First-principles data

According to LDA, tin replacing antimony in In3P2Sb (space group P3m1, #156) (1-in-4 replacement) (remark: doubtful: the moment doesn't fit the electron count, so bands are partly filled on this k-mesh) has a total spin magnetic moment of the cell of 0.665 Bohr magnetons and a largest single-site spin moment (m_max) of 0.208 Bohr magnetons.